{"formula": "Al2NP", "sg": "R3m", "xc": "AK13", "effective mass of electrons [m0]": 0.28}
{"formula": "Al2Bi2Se5", "sg": "P-3m1", "xc": "r²SCAN", "mean density of states in a window of roughly ±0.2 eV centred on EF [states/eV per atom]": 0.285}
{"formula": "LiMgSc8Au2Zn4", "sg": "P2/m", "xc": "PET-OMat-S (machine-learned potential)", "volume [A^3/atom]": 19.8}
{"formula": "SnMoS2Se2", "sg": "Pm", "case": "at 8 gigapascals", "xc": "LDA", "mean density of states in a window of roughly ±0.2 eV centred on EF [states/eV per atom]": 0.480}
{"formula": "HfSn3S6Se2", "sg": "P3m1", "xc": "TM", "remark": "doubtful: it includes the strain energy of another functional's geometry", "formation enthalpy [eV atom⁻¹]": -0.81}
{"formula": "Ir2Ni", "sg": "Cmcm", "xc": "HSE", "mean density of states in a window of roughly ±0.2 eV centred on EF [states/eV per atom]": 0.666, "G_VRH [GPa]": 173.6, "Hill Young's modulus EH [GPa]": 444.2, "ν_VRH": 0.279, "polycrystalline longitudinal sound velocity [km s⁻¹]": 5.462, "isotropic aggregate VS [km s⁻¹]": 3.023}
{"formula": "HfZr3P4", "sg": "P3m1", "xc": "vdW-DF", "remark": "doubtful: it includes the strain energy of another functional's geometry", "formation enthalpy [eV atom⁻¹]": -1.37}
{"formula": "monoclinic NbTe2", "sg": "C2/m", "xc": "HSE06+D3(BJ)", "remark": "doubtful: it includes the strain energy of another functional's geometry", "formation enthalpy [eV atom⁻¹]": -0.54}
{"formula": "Sn4CSi3", "sg": "Amm2", "case": "(001) biaxial strain, ε = +0.5%", "xc": "GGA-PBEsol", "volume [A^3/atom]": 24.1}
{"formula": "Au6InSb", "sg": "Pmm2", "case": "+3% uniaxial strain along [100]", "xc": "MS0", "remark": "doubtful: the k-mesh, or the interpolation on it, may be too coarse", "mean density of states in a window of roughly ±0.2 eV centred on EF [states/eV per atom]": 0.283}
{"formula": "Ti3AsO2", "sg": "P-3m1", "xc": "GGA-PBEsol", "mean density of states in a window of roughly ±0.2 eV centred on EF [states/eV per atom]": 0.800}
{"formula": "Na2NiPbO4", "sg": "P2/m", "xc": "r²SCAN", "formation enthalpy [eV atom⁻¹]": -1.39}
{"formula": "AgZn5", "sg": "P-62m", "xc": "PET-OMAD-S (machine-learned potential)", "remark": "without LO-TO splitting", "highest Γ-point phonon frequency [cm^-1]": 221}
{"formula": "HgTl4P4Te", "sg": "R3m", "xc": "LDA", "lowest optical phonon frequency at Γ (imaginary shown as negative) [cm^-1]": 18.18}
{"formula": "SrSn3Ti4O12", "sg": "Amm2", "xc": "HSE12", "calculated bandgap [eV]": 2.73}
{"formula": "β-cristobalite SiO2", "sg": "I-42d", "xc": "optB88-vdW", "calculated bandgap [eV]": 5.64, "experiment": "SiO2 (phase not stated): band gap = 9.0 eV (300 K)"}
{"formula": "KYIn2Cl6", "sg": "R3", "xc": "MACE-MPA-0 (machine-learned potential)", "lowest optical phonon frequency at Γ (imaginary shown as negative) [cm^-1]": 32.72}
{"formula": "PdTeI2", "sg": "P2_1/m", "case": "+1.5% [100]/[010] shear strain", "xc": "PBEsol+DMFT", "remark": "doubtful: this method may have relaxed the cell to another structure than the given one", "calculated bandgap [eV]": 0.00}
{"formula": "ordered Rb0.5Li1.5S", "sg": "C2/m", "case": "(100) biaxial strain, ε = +1.5%", "xc": "GGA-PBEsol", "volume [A^3/atom]": 20.7}
{"formula": "InGa3Al3As7", "sg": "R3m", "case": "(0001) biaxial strain, ε = -1.5%", "xc": "r2SCAN+D4", "volume [A^3/atom]": 22.8}
{"formula": "HfCo2NiSi5", "sg": "P3m1", "xc": "MS2", "mean density of states in a window of roughly ±0.2 eV centred on EF [states/eV per atom]": 0.370}
{"formula": "chalcopyrite CuBSe2", "sg": "I-42d", "xc": "r²SCAN", "effective mass of electrons [m0]": 0.42}
{"formula": "Zn2La", "sg": "Fd-3m", "case": "in the Zn2Gd lattice", "xc": "SCAN", "remark": "doubtful: the average over energy may be far from the value at the Fermi level itself, and can even change the other way", "mean density of states in a window of roughly ±0.2 eV centred on EF [states/eV per atom]": 0.373}
{"formula": "YTaN2O", "sg": "P4mm", "case": "at 5 GPa", "xc": "HSE", "dilatation ΔV/V [%]": -7.503}